Calculated properties

Al(CH3) adsorbed on Al-terminated Al3Ti(110) by rev-vdW-DF2 -> shortest Al–Ti bond length between adsorbate and surface 2.57 Å, shortest bond between an Al atom of the adsorbate and an Al atom of the surface 2.90 Å, intra-adsorbate Al–C bond length 1.97 Å, intra-adsorbate C–H bond length 1.10 Å
the reaction CCHCCHC* → CCHC* + CHC* on Co(0001) by r²SCAN+rVV10//rev-vdW-DF2 (remark: not checked against measurements; its magnetic state may differ from rev-vdW-DF2's) -> ΔE_rxn (species adsorbed separately) 0.24 eV
B1 MgO, interstitial sodium by HSE06 (remark: a lower state may be missing; this method missed its lab check) -> maximum stable charge state 1 e, lowest value of q among the stable charge states 0.00 e
pair of neutral S and Os atoms in vacuum, lowest electronic state found, relative to the separate atoms by scalar-relativistic ωB97M-V (remark: not checked against measurements) -> E_int at R = 0.7 Å 546.6 eV, E_int at R = 0.8 Å 331.9 eV, E_int at R = 0.9 Å 202.7 eV
oxygen-deficient Al-doped rutile TiO2 (2 Ti-site Al and 1 O vacancy in 8 f.u.), lowest arrangement found, (110) film strained 50% of the way to the lattice of SnO2, space group P1 by r²SCAN+rVV10 (remark: not checked against measurements) -> mean bond distance around Al 1.903 Å, d_min of Al bonds 1.803 Å, Al effective coordination number 5.4, largest Al displacement magnitude u_max from ideal positions 0.32 Å, mean bond distance around Ti 1.934 Å, d_min of Ti bonds 1.774 Å
clean (111) surface of copper, reaction Co(CO)3(NO) → Co(CO)2(NO)* + CO*, 0.88 nm² cell, gas at 10 Pa by transition-state theory on optB88-vdW//r²SCAN+rVV10 (remark: r2SCAN+rVV10 missed its lab check on sticking probabilities; the product can fall back, so it assumes a further step that takes 1 s) -> lg(r_net / s⁻¹) per site, competing pathways excluded, T = 150 °C 0.6, lg(r_net / s⁻¹) per site, competing pathways excluded, T = 250 °C -2.0, lg(r_net / s⁻¹) per site, competing pathways excluded, T = 350 °C -3.7, lg(r_net / s⁻¹) per site, competing pathways excluded, T = 450 °C -4.9
epitaxial Cu film lattice-matched in plane to bare W-terminated WC(0001) by rev-vdW-DF2 (remark: the same calculation in r2SCAN+rVV10 missed its lab check on wetting) -> differential formation energy per atom of monolayer 1, unstrained bulk metal reference (wetting if negative) -0.22 eV, energy change per atom on transferring metal from its unstrained bulk to monolayer 2 0.06 eV, energy change per atom on transferring metal from its unstrained bulk to monolayer 3 0.20 eV, excess surface energy of the monolayer-covered substrate over the bare substrate, bulk-metal reference -0.49 J m⁻², monolayer binding energy per adatom, relative to atoms in vacuum, for the first ML (> 0 if bound) 3.82 eV
amorphous In-Zn-O with In:Zn = 1:1, O atom (bonded to 1 In and 3 Zn; 3.27 Å from the defect) at an O vacancy holding one H (charge +1; as H on metal; the missing O was bonded to 4 In; nearest metals In at 2.1 Å, In at 2.2 Å, In at 2.2 Å, In at 2.4 Å and Zn at 3.5 Å) by LAK on r²SCAN geometries (remark: such values missed their lab check; a learned potential made the glass) -> ¹⁷O QCC (C_Q) -3.61 MHz
reaction Al(N(CH3)2)3* → Al(N(CH3)2)2* + N(CH3)2* on Al-terminated RuAl(100) by optB88-vdW//rev-vdW-DF2 (remark: this method puts whole depositions too far uphill) -> ΔE_rxn (species adsorbed separately) 0.36 eV
bond scission of adsorbed NH2N that gives NHN* and H* on molybdenum (321) by harmonic transition-state theory on r²SCAN+rVV10//rev-vdW-DF2 (remark: the same calculation in rev-vdW-DF2 missed its lab check on barriers) -> 200 °C forward rate constant, log10(k/s⁻¹) 2.9, 300 °C forward rate constant, log10(k/s⁻¹) 4.7, 400 °C forward rate constant, log10(k/s⁻¹) 6.0, log₁₀(k_−1/s⁻¹), reverse step, per site with θ = 1 for each reacting adsorbate, T = 300 °C -2.1
the gas-phase reaction CH3NHCHCH2 → CH3NH2 + C2H2 by r²SCAN+rVV10//PBE0-D3(BJ) (remark: not checked against measurements) -> enthalpy of reaction at 298 K 182.3 kJ mol⁻¹
unimolecular decomposition of CCl2BrI(g) to CCl2I(g) and Br(g) by ωB97M-V//ωB97X-D3(BJ) (remark: not checked against measurements) -> energy required to break the bond at T = 0 K 2.17 eV
β-phase Si3N4 (0001) surface functionalized with NH2 at 6.0 groups/nm² and NH at 6.0 groups/nm², etch step (*N)2SiF2 + H2S(g) → (*N)SiF2(SH) + *NH (H2S breaking the Si-N back bond; once the site has reacted with 1 HF; the site also has a dative bond to *NH2), 1.50 nm² cell by HSE06-D3(BJ)//r²SCAN+rVV10 (remark: not checked against measurements; other bonds change too) -> relative energy of the product at the best site found (separated reactants as zero) -0.57 eV
Si4O5N2 on Si(001), Si dangling bond (backed by three Si, a centre of the Pb family) near the interface, 0.9 Å into the Si from interface 1, total charge +1, reaction: among the atoms of Si-H + H in a bond of the channel, a step that breaks Si-H and Si-H and forms Si-Si and H-H by r²SCAN + harmonic transition-state theory (remark: one path at one site in one model; a more direct path may be much lower; the end is hardly a minimum; the end differs between HSE06 and r2SCAN; a lower spin state wasn't relaxed; only H's modes are counted; no tunnelling; the same calculation in HSE06 missed its lab check) -> reverse H/D kinetic isotope effect at 125 °C 1.5, reverse H/D kinetic isotope effect at 400 °C 1.5
amorphous InGaZnO4 of low density (5.53 g/cm³), O atom (neighbours Ga at 1.84 Å (which has 4 O), In at 2.16 Å (6 O), Zn at 2.19 Å (5 O), In at 2.32 Å (6 O)), defect-free, quenched sample 2, 1 eV broadening, energy scale calibrated to ZnO's measured peak by r²SCAN with a full core hole (remark: not checked against measurements; a learned potential made the glass) -> oxygen K-edge photoabsorption cross section at peak 1 of 2 0.94 Mb, O K-edge XANES peak height (absolute cross section, 2nd of 2 peaks) 1.01 Mb
the aqueous conversion of [MoO2(C2H3O2)(C2H4O2)(OH)(H2O)] (octahedral, singlet, ligand bound by 2 carboxyl O, protonated at carboxyl O) to [MoO2(C2H3O2)(C2H4O2)(OH)] (octahedral, singlet, ligand bound by 3 carboxyl O, protonated at carboxyl O), balanced by liquid water; ligand, in any protonation state: acetate by ωB97M-V/SMD//B3LYP-D4 with 12 explicit outer waters and a learned potential's vibrations (remark: not checked against measurements; unsure by about 10 kJ/mol) -> ΔG⦵ at 25 °C 25.0 kJ mol⁻¹